Computed values

When a (010) slab of baddeleyite-type HfO2 (thickness t = 10.4 Å) is calculated with PBE, the E_vac − E_CBM is 1.9 eV. Experimentally, HfO2 (phase not stated) has an electron affinity of 2.7 eV.
When a sheet of GaS [P63mc] (3L) is calculated with HSE06@PBE, the E_vac − E_CBM is 3.6 eV.
When a sheet of Zn3Si2GeCl18 is calculated with HSE06@PBE, the E_vac − E_CBM is 4.9 eV.
We ran LDA on a sheet of InGaS2 [P63mc] (3 layers) (remark: doubtful) and found that its E_vac − E_CBM is 5.6 eV.
We ran PW91 on a (010) slab of β-LiAsSe2 (thickness t = 10.8 Å) and found that its E_vac − E_CBM is 4.3 eV.
When a (100) film of AlGaInAs3 (t_film ≈ 8 Å, surface ∥ parent {100}_tet, Sb replacing the outermost As) is calculated with PW91, the E_vac − E_CBM is 4.0 eV.
We ran PBEsol on the (11-20) surface of wurtzite MgTe [P63mc] (16.0 Å film) and found that its E_vac − E_CBM is 3.3 eV.
We ran PBE on the (001) surface of In2MoO6 [P42/mnm] (14.4 Å film) and found that its E_vac − E_CBM is 3.6 eV.
When a sheet of molybdomenite (PbSeO3) (2L) is calculated with LDA, the E_vac − E_CBM is 2.9 eV.
When a (010) slab of ordered Ge0.5Si0.5O2 [P21/c] (thickness t = 4.3 Å) is calculated with PBEsol, the E_vac − E_CBM is 5.5 eV.
When a (010) slab of Ag2O3 [Fdd2] (thickness t = 9.7 Å) is calculated with r²SCAN, the E_vac − E_CBM is 6.5 eV.
We ran PBEsol on a (001) slab of NbYO4 [P2/c] (thickness t = 10.5 Å) and found that its E_vac − E_CBM is 3.7 eV.
We ran PBE+D3 on a (11-20) slab of CSi3 [R3m] (thickness t = 3.4 Å) and found that its E_vac − E_CBM is 4.2 eV.
We ran HSEsol on a (101) slab of InTe [I4/mcm] (thickness t = 5.4 Å) and found that its E_vac − E_CBM is 4.0 eV.
We ran PBE on a (001) slab of TiO2-B (thickness t = 19.0 Å) and found that its E_vac − E_CBM is 4.4 eV. In the lab, TiO2 (rutile, P42/mnm) shows an electron affinity of 4 eV.
We ran PBEsol+D3(BJ) on a (11-20) film of MgCsCl3 (thickness ≈ 7 Å, indices referred to the ordered cell, I substituted for the outermost Cl) and found that its E_vac − E_CBM is 2.5 eV.
We ran r²SCAN on a sheet of 3R-MoS2 (3L) (remark: doubtful) and found that its E_vac − E_CBM is 4.2 eV. Measurements on MoS2 (P63/mmc) find an electron affinity of 4 eV.
When the (11-20) surface of InGa2Al2Sb5 [R3m] (4.5 Å film) is calculated with r²SCAN, the E_vac − E_CBM is 3.8 eV.
We ran LDA on a (001) slab of Si (21.8 Å thick hydrogen-passivated film) and found that its E_vac − E_CBM is 4.2 eV.
We ran PBE+D3 on the (11-20) surface of InAl2N3 [P3m1] (9.8 Å film) and found that its E_vac − E_CBM is 3.9 eV.
We ran rev-vdW-DF2 on a sheet of NiIBr [R3m] (1 layer) (remark: doubtful) and found that its E_vac − E_CBM is 5.0 eV.
When a (11-20) slab of CuPt-ordered GaAs0.5Sb0.5 (thickness t = 6.4 Å) is calculated with PBE+D3(BJ), the E_vac − E_CBM is 4.6 eV.
We ran r2SCAN+D3(BJ)-ATM on a (10-10) slab of Zn3SnMg2S3Se3 [P31m] (thickness t = 12.1 Å) and found that its E_vac − E_CBM is 3.3 eV.
When a (010) slab of CaF2 [Pmc21] (thickness t = 8.3 Å) is calculated with HSE06@PBE, the E_vac − E_CBM is 1.7 eV.